First-principles data

Sc2Cu2Zn3 (C2/m), (100) surface, 4.2 Å film | r2SCAN+D3(BJ) | density of electronic states g(E) within roughly 0.2 eV on either side of the Fermi level: 0.680 states/eV per atom
(110) cubic ordered LaIn0.5Ga0.5 surface (Fm-3m, cubic), thickness t = 10.8 Å | r2SCAN | density of electronic states g(E) within roughly 0.2 eV on either side of the Fermi level: 0.747 states/eV per atom
(110) tetragonal Al2YLa surface (P4/mmm, tetragonal), thickness t = 15.5 Å | vdW-DF3-opt1 | density of electronic states g(E) within roughly 0.2 eV on either side of the Fermi level: 0.556 states/eV per atom
CrB-type ScSi (Cmcm), (100) surface, 9.9 Å film | PBEsol | density of electronic states g(E) within roughly 0.2 eV on either side of the Fermi level: 0.835 states/eV per atom
(110) tetragonal InRu4Hf5 surface (P4/mmm, tetragonal), thickness t = 4.5 Å | PBEsol (remark: doubtful) | density of electronic states g(E) within roughly 0.2 eV on either side of the Fermi level: 0.723 states/eV per atom
cubic InPdPtSc (F-43m, cubic) | BLYP | density of electronic states g(E) within roughly 0.2 eV on either side of the Fermi level: 0.482 states/eV per atom | mean Fermi speed: 6.569 10⁵ m/s
(11-20) rhombohedral Y2SiSe surface (R-3m, rhombohedral), thickness t = 6.1 Å | LDA | density of electronic states g(E) within roughly 0.2 eV on either side of the Fermi level: 0.867 states/eV per atom
tetragonal NbTiGe (P4/nmm, tetragonal) | WC | density of electronic states g(E) within roughly 0.2 eV on either side of the Fermi level: 0.642 states/eV per atom